Calculated properties

With r2SCAN+rVV10, we obtain for the reaction AlMe3 → AlMe2* + Me* (dissociative adsorption) on bare Si(100), with buckled dimers (p(2×2)) (calculated in a cell of 1.18 square nanometers) (remark: this method missed its lab check on barriers; no saddle was found) an activation barrier (from the start of the path) of 0.00 eV.
Calculations on the reaction OH* + EtSH → SEt* + H2O (surface group's replacement) on bixbyite In₂O₃(111) ALD starting surface with 3.4 bridging hydroxyls (OH) per nm² (cell cross-section 1.78 nm² parallel to the surface) with rev-vdW-DF2//r2SCAN+rVV10 (remark: not checked against measurements; a barrierless path may exist; a higher saddle may lie on the way; the saddle covers only a later part of the step) yield an activation barrier (from the start of the path) of 0.24 eV, a transition-state energy (relative to the separated reactants) of -0.85 eV, a reverse barrier (from the adsorbed products) of 0.53 eV and an overall barrier (largest rise from any state to a later one, desorption included) of 0.74 eV.
Calculations on the reaction OctPO3H2 → C8H18O3P* + H* (by O-H scission; OctPO3H2 = octylphosphonic acid) on bare Mo(110) slab (cell footprint 1.54 nm²) with r2SCAN+rVV10 (remark: this method missed its lab check on barriers; crowded by its periodic images) yield an activation barrier (from the adsorbed state) of 0.14 eV and a transition-state energy (relative to the separated reactants) of -2.35 eV.
With optB88-vdW//r2SCAN+rVV10, we obtain for the reaction phenol → C6H5O* + H* (by C-H scission) on bare W(110) slab (cell footprint 1.13 nm²) (remark: r2SCAN+rVV10 missed its lab check on barriers) an activation barrier (from the adsorbed state) of 0.91 eV and a transition-state energy (relative to the separated reactants) of -1.48 eV.
With optB88-vdW//r2SCAN+rVV10, we obtain for the reaction O-H* + CoCp2 → O-Co(C5H5)* + CpH (CoCp2 = bis(cyclopentadienyl)cobalt) on amorphous SiO₂ with 4.1 OH/nm² (cell footprint 1.45 nm²) (remark: r2SCAN+rVV10 missed its lab check on barriers; a spin crossing wasn't calculated; one patch of a glass that a learned potential made; other bonds change too; the slab has a lower form) an activation barrier (from the adsorbed state) of 0.82 eV and a transition-state energy (relative to the separated reactants) of -0.26 eV.
With rev-vdW-DF2//r2SCAN+rVV10, we obtain for the reaction C2H3O2* + H* → AcOH at a full inhibitor layer of acetic acid (bound by AcOH + OH* → C2H3O2* + H2O; 5.4 per nm²) on amorphous Al₂O₃ with 7.2 OH/nm² (cell footprint 1.11 nm²) (remark: r2SCAN+rVV10 missed its lab check on layers' densities and losses; an unconfirmed saddle; one patch of a glass that a learned potential made; the slab has a lower form) an activation barrier of 1.62 eV.
Calculations on the reaction F* + SiMe3(NMe2) → NMe2* + SiMe3F (SiMe3(NMe2) = (dimethylamino)trimethylsilane) on F/TiN(111) (1 ML, adsorbed at the next-layer N sites) (cell footprint 0.93 nm²) with RPBE//r2SCAN+rVV10 (remark: r2SCAN+rVV10 missed its lab check on barriers; a higher saddle may lie on the way; a structure isn't fully relaxed) yield an activation barrier (from the adsorbed state) of 4.03 eV and a transition-state energy (relative to the separated reactants) of 4.37 eV.
With optB88-vdW//r2SCAN+rVV10, we obtain for the reaction O-H* + butanal → O-(butanal·H)* on amorphous HfO₂ with 6.7 OH/nm² (cell footprint 1.19 nm²) (remark: r2SCAN+rVV10 missed its lab check on barriers; one patch of a glass that a learned potential made; other bonds change too) an activation barrier (from the adsorbed state) of 0.79 eV and a transition-state energy (relative to the separated reactants) of -0.45 eV.
With rev-vdW-DF2//r2SCAN+rVV10, we obtain for the ligand transfer O* + SO2Cl2 → O-SO2Cl* + Cl*, which hands Cl to a top Ga atom (originally bonded to 3 O) on bare (010) surface of β-Ga₂O₃ (simulation cell with a 1.37 nm² cross-section parallel to the surface) (remark: not checked against measurements; the surface is metastable, as it has a lower form) an activation barrier (from the adsorbed state) of 0.33 eV, a transition-state energy (relative to the separated reactants) of -0.44 eV, a reverse barrier of 2.77 eV and an overall barrier (largest rise from any state to a later one) of 0.33 eV.
Calculations on the reaction Ru(tmm)(CO)3 → C7H5O3Ru* + H* (by C-H scission; Ru(tmm)(CO)3 = tricarbonyl(trimethylenemethane)ruthenium) on bare Ru(0001) slab (cell footprint 1.01 nm²) with RPBE//r2SCAN+rVV10 (remark: r2SCAN+rVV10 missed its lab check on barriers; the adsorbed molecule has a nearly broken bond) yield an activation barrier (from the adsorbed state) of 0.47 eV.
Calculations on the reaction CH3* → CH2* + H* (decomposition of an adsorbed fragment; the group's H moves to a surface Si atom that is two bonds from its site) at two neighbouring atoms of a step's edge (Si-CH3 and bare Si) on otherwise H-terminated 4H-SiC(0001̄) with bilayer steps (cell cross-section 2.62 nm² parallel to the surface) with ωB97M-V//r2SCAN+rVV10 (remark: r2SCAN+rVV10 missed its lab check on barriers) yield an activation barrier of 1.52 eV and a reverse barrier of 1.11 eV.
With r2SCAN+rVV10, we obtain for the reaction SiH3CH3(g) → SiH2CH3* + H* (dissociative adsorption) at the two atoms of one dimer (bare Ge and bare Ge) on clean germanium (001) surface with a 2×1 reconstruction (cell cross-section 2.56 nm² parallel to the surface) (remark: this method missed its lab check on barriers) an activation barrier (from the adsorbed state) of 0.60 eV, a transition-state energy (relative to the separated reactants) of 0.09 eV, a reverse barrier of 1.71 eV and an overall barrier (largest rise from any state to a later one) of 0.60 eV.
With RPBE//r2SCAN+rVV10, we obtain for the etch step Cl2(g) → Cl (on 1 O) + Cl (on 1 Ti) (Cl2 breaking its Cl-Cl bond) on clean anatase TiO₂ (101) slab (simulation cell with a 1.16 nm² cross-section parallel to the surface) (remark: not checked against measurements) an activation barrier (from the adsorbed state) of 1.10 eV, a transition-state energy (relative to the separated reactants) of 1.24 eV, a reverse barrier of 0.55 eV and an overall barrier (largest rise from any state to a later one) of 1.24 eV.
With rev-vdW-DF2//r2SCAN+rVV10, we obtain for the ligand transfer F* + Hacac → acac* + HF, which hands acac to a top Zn atom (originally bonded to 4 F and 1 O) on fluorinated wurtzite ZnO(10-10), with 11.9 F per nm² (1.34 nm² cell) (remark: r2SCAN+rVV10 missed its lab check on barriers; a higher saddle may lie on the way; the surface is metastable, as it has a lower form) an activation barrier (from the adsorbed state) of 0.58 eV, a transition-state energy (relative to the separated reactants) of -0.37 eV, a reverse barrier (from the adsorbed products) of 0.02 eV and an overall barrier (largest rise from any state to a later one, desorption included) of 0.65 eV.
With ωB97M-V//r2SCAN+rVV10, we obtain for the reaction Mo(cht)(CO)2* + H2 → Mo(cht)(CO)2(H2) (which leaves the surface) on a-Si₃N₄ substrate with 4.3 NH₂ and 4.3 NH per nm² after the Mo(cht)(CO)₃ precursor has reacted to give surface-bound Mo(cht)(CO)₂ and free CO (cell footprint 1.16 nm²) (remark: not checked against measurements; a lower path may exist; its edge-sharing tetrahedra may be unusually reactive; one patch of a glass that a learned potential made; the slab has a lower form) an activation barrier (from the adsorbed state) of 0.98 eV and a transition-state energy (relative to the separated reactants) of 0.89 eV.
Calculations on the reaction Zr-O + H2O → Zr-OH + H-O of one molecule with one Zr-O bond in glassy Zr₂Al₂O₇ (local geometry of one bond selected for a low transition state: length 2.18 Å, Zr–O–Zr angles involving it 104° and 133°, 6 O nearest neighbours at the attacked Zr, 3 Zr at the leaving O) with PBE0-D3(BJ) on r2SCAN+rVV10 geometries (remark: barely checked against measurements; a learned potential made the glass; other bonds change too; probably about 0.2 eV too low, to judge by coupled cluster on molecules; the search is unsure in glasses with a metal; includes the molecule's move from another atom, where it may react more easily; next to no barrier is left with zero-point energy; the attacked bond doesn't fully break; a higher saddle may lie on the way) yield an activation barrier (from the molecule's lowest state beside the bond) of 0.01 eV.
With rev-vdW-DF2//r2SCAN+rVV10, we obtain for the etch step COF2(g) → COF (on 1 Mg and 1 O) + F (on 2 Mg) (COF2 breaking its C-F bond) on clean MgO(100) (computational cell spanning 1.41 nm² in the surface plane) (remark: not checked against measurements; a lower path may exist; the path starts from an adduct; the saddle covers only a later part of the step; the saddle may be that of another motion) an activation barrier (from the start of the path) of 0.63 eV and a transition-state energy (relative to the separated reactants) of -0.64 eV.
Calculations on the etch step Cl2(g) → Cl (on a further Ge) + Cl (on a further Si), with the surface's Ge-Si parted (the first reaction of Cl2 near the Ge-Si dimer bond of (*Si)2(*SiH)GeH) on Si₀.₅Ge₀.₅(100)-(2×1) with its dimer atoms each bearing one H (Ge site, starting bonds (Å): H 1.54, Si 2.40, Si 2.41, Si 2.44, cell 1.22 nm²) with rev-vdW-DF2//r2SCAN+rVV10 (remark: r2SCAN+rVV10 missed its lab check on barriers; another bond may react more easily; one random arrangement of the alloy) yield an activation barrier (from the adsorbed state) of 0.21 eV, a transition-state energy (relative to the separated reactants) of -0.06 eV, a reverse barrier of 2.94 eV and an overall barrier (largest rise from any state to a later one) of 0.21 eV.
Calculations on the reaction SiH4(g) → SiH3* + H* (dissociative adsorption) at the two atoms of one dimer (bare As and bare As) on clean GaAs(001)-c(4×4)β surface (the block's central dimer, A_cell = 1.28 nm²) with RPBE//r2SCAN+rVV10 (remark: r2SCAN+rVV10 missed its lab check on barriers) yield an activation barrier (from the adsorbed state) of 1.60 eV, a transition-state energy (relative to the separated reactants) of 1.79 eV and an overall barrier (largest rise from any state to a later one) of 1.79 eV.
With r2SCAN+rVV10, we obtain for the reaction MoOF4 → MoOF3* + F* on hydroxylated monoclinic ZrO₂ (1̄11) surface with a bridging OH density of 4.5 nm⁻² (cell footprint 1.33 nm²) (remark: this method missed its lab check on barriers; includes a rearrangement of the surface) an activation barrier (from the adsorbed state) of 1.44 eV.